Computed values

PBEsol on rescaled r2SCAN geometries predicts that a substrate-free layer, 0.39 nm thick, parallel to the (111) plane of hafnium nitride HfN (#225) (3 atomic planes, both outermost planes Hf, [10-1] transport at 300 K) (remark: not checked against measurements) has a ballistic conductance per width (Fermi level shifted by -0.2 eV) of 8.50 G₀/nm, a ballistic conductance per width (Fermi level shifted by -0.1 eV) of 7.64 G₀/nm, a ballistic conductance per width (Fermi level shifted by +0.1 eV) of 6.51 G₀/nm and a ballistic conductance per width (Fermi level shifted by +0.2 eV) of 5.36 G₀/nm.